Calculated properties

β-Ga2O3 [C2/m], In on Ga's site next to Mg on Ga's site, charge +1, spin 1, on the Ga site with 6 O at a mean 2.00 Å and the Ga site with 6 O at a mean 2.00 Å, about C1 symmetry, nucleus: Ga with 4 O at 1.81 to 1.92 Å, 1.92 Å from the atom with the most spin / HSE06 / quadrupole coupling eQVzz/h of ⁶⁹Ga 32.8 MHz / field-gradient asymmetry η 0.24 / net spin on the atom (in its Voronoi cell) -0.005 electrons / net s spin on the atom (in its PAW sphere) -0.005 electrons / net p spin on the atom (in its PAW sphere) -0.010 electrons / net d spin on the atom (in its PAW sphere) 0.006 electrons
hexagonal gallium(III) nitride, lithium at the gallium position complexed with silicon at the gallium position, charge +1, spin 1, about C1 symmetry, nucleus: Ga with 4 N at 1.93 to 1.98 Å, 1.94 Å from the atom with the most spin / HSE06 / quadrupole coupling eQVzz/h of ⁶⁹Ga -11.3 MHz / field-gradient asymmetry η 0.75 / net spin on the atom (in its Voronoi cell) -0.005 electrons / net s spin on the atom (in its PAW sphere) -0.006 electrons / net p spin on the atom (in its PAW sphere) -0.009 electrons / net d spin on the atom (in its PAW sphere) 0.010 electrons